SrTaO$_2$N (No. 20); r2SCAN + spin-orbit coupling; spin splitting ΔE$_{VB}$ 0.00 meV; CB spin splitting 0.00 meV
Rb$_2$AlNp$_3$O$_{12}$ (No. 12); r2SCAN+U; atomic volume 16.6 Å^3/atom
Cs2LiAg3F12 (R-3); r²SCAN; Cs 5p electron count per atom (filled states) 6.0; centre of gravity of the occupied Cs 5p states with respect to the top of the valence band -4.56 eV; Ag 4d electron count per atom (filled states) 8.9; centre of gravity of the occupied Ag 4d states with respect to the top of the valence band -3.01 eV; F 2p electron count per atom (filled states) 5.6; centre of gravity of the occupied F 2p states with respect to the top of the valence band -2.09 eV
BaAuAl$_2$Sn (No. 107); r²SCAN; absorption cross section per particle volume (C$_{abs}$/V) for a small sphere immersed in water, 400 to 700 nm 13 μm²/μm³; absorption cross section per particle volume (C$_{abs}$/V) for a small sphere immersed in water, 700 to 1350 nm 6.5 μm²/μm³
LaPd$_7$Zn$_5$ (No. 44); r²SCAN; mean imaginary part of the interband dielectric function from 800 to 2500 nm 43
CsKSn$_2$Sb$_2$ (No. 156); r2SCAN + spin-orbit coupling; spin splitting ΔE$_{VB}$ 120 meV; CB spin splitting 27 meV; conduction-band spin-splitting coefficient α 0.92 eV Å
Rb$_2$BiF$_7$ (No. 15); r2SCAN shifted to the HSE06 gap; refractive index (589 nm, 19° from c) 1.54; refractive index at 589 nm for light polarized along b 1.57; index of refraction at 17° to the a-axis for a wavelength of 589 nm 1.58
Sr$_4$LaO(BO$_3$)$_3$ (No. 8); r²SCAN; single-crystal elastic constant C46 4.9 GPa
Ag$_5$Au$_6$Ga (No. 65); r²SCAN; Ga 4p electron count per atom (filled states) 2.5; band center ε_4p − E$_F$ of occupied Ga states -4.10 eV
Ag$_2$MoO$_5$ (No. 15); r²SCAN; electron effective mass m$_e$* at 18° from a 3.0 m_0; m$_e$* at 18° from the ab-plane normal 7.7 m_0; conduction-band effective mass along b 10 m_0
K$_2$NaGdCl$_6$ (No. 225); HSE06; computed E$_{gap}$ 6.19 eV
SnTaNbO$_6$ (No. 8); HSE06; computed E$_{gap}$ 3.11 eV
KCaCl$_3$ (No. 63); r2SCAN+rVV10; average electron effective mass 0.89 m_0
La$_2$MoO$_6$ (No. 15); r2SCAN shifted to the HSE06 gap; static refractive index n(0) 2.11; ε$_{inf}$ 4.47; refractive index at 589 nm 2.17; long-wavelength Δn 0.075; optical birefringence at 589 nm 0.087; Abbe no. 25
Ba2SiS8O28 (P21/c); r²SCAN; bulk modulus divided by modulus of rigidity 1.91; longitudinal sound velocity v$_L$ 3.44 km/s; sound velocity v$_T$ (shear mode) 1.91 km/s; average sound speed v$_{avg}$ 2.12 km/s; Θ$_D$ 251 K; minimum lattice thermal conductivity κ$_{min}$ 0.64 W m⁻¹ K⁻¹
Pd$_9$AuAl$_2$ (No. 123); r²SCAN; single-crystal elastic constant C11 207 GPa; single-crystal elastic constant C12 164 GPa; single-crystal elastic constant C13 168 GPa; single-crystal elastic constant C33 210 GPa; single-crystal elastic constant C44 72.7 GPa; single-crystal elastic constant C66 75.5 GPa